First-principles data

Crystal	Symmetry	Functional	Remark	Result
KAlSe₂	#15	HSEsol	-	theoretical band gap 3.55 eV
U₄Zn₇Ga₆	#229	DFT-PBE	-	largest atomic moment 2.26 μB; magnetisation 0.00 T; size of the spin polarisation at Fermi level 0.0 %; lead of parallel spins over the best other order -79.9 meV per magnetic atom
Rb₂FeO₃	#11	r²SCAN+U	-	volume 17.0 Å³ per atom
MnFeF₆	#14	r²SCAN+U	-	density 3.61 g/cm³
TlScTe₂	#166	r²SCAN+rVV10	-	density 6.73 g/cm³; energy above competing phases -57 meV/atom; cohesive energy 3.97 eV/atom
Lu2In2Zr3O12	P1	DFT (r2SCAN)	-	volume 12.5 Å³ per atom
CoCrO3	R-3	r²SCAN+U	-	density 5.79 g/cm³
(0 0 1)-oriented Sr₅Co₂Fe₂O₁₁ surface	#139	learned potential, on a structure that it relaxed and DFT didn't	-	adsorption energy of H by a learned potential, on a structure that it relaxed and DFT didn't -1.27 eV; adsorption energy of O by a learned potential, on a structure that it relaxed and DFT didn't 2.72 eV; adsorption energy of OH by a learned potential, on a structure that it relaxed and DFT didn't 1.3 eV; adsorption energy of OOH by a learned potential, on a structure that it relaxed and DFT didn't 4.39 eV
NiSb2O6	P42/mnm	DFT (r2SCAN)	-	bulk modulus 203 GPa
TlSe-type InGaSe2	I4/mcm	r²SCAN+rVV10	the crystal is unstable	energy to give off solid Se 0.97 eV per atom
CO₂	#205	r²SCAN+D4	-	formation energy -1.38 eV per atom
LiReO3	R3c	DFT (r2SCAN)	-	largest atomic moment 0.65 μB; magnetisation 0.00 T; lead of parallel spins over the best other order -38 meV per magnetic atom